{"compound": "B1 YBi", "method": "DFT-r2SCAN", "phonon-limited resistivity along the most conductive direction at 300 K [μΩ cm]": 26.63, "ratio of the resistivity along the least conductive direction to that along the most conductive": 1.00, "r2SCAN electron-phonon resistivity at 77 K in the Ziman approximation [μΩ cm]": 4.79, "r2SCAN relative temperature coefficient of the electron-phonon resistivity, d(ln ρ)/dT, at 300 K [% per K]": 0.35, "r2SCAN Drude scattering time τ at 300 K [fs]": 42.9, "Drude plasma frequency calculated with r2SCAN [eV]": 2.07}
{"compound": "Zr6AgBi2", "space_group": "P-62m", "method": "DFT-PBEsol", "phonon-limited resistivity along the most conductive direction at 300 K [μΩ cm]": 30.10, "ratio of the resistivity along the least conductive direction to that along the most conductive": 5.52, "resistivity due to phonon scattering at 77 K, calculated with Ziman's formula [μΩ cm]": 12.08, "phonon-limited TCR at 300 K [% per K]": 0.352, "electron mean free time in the Drude model at 300 K [fs]": 8.9, "plasma frequency (PBEsol) [eV]": 2.88}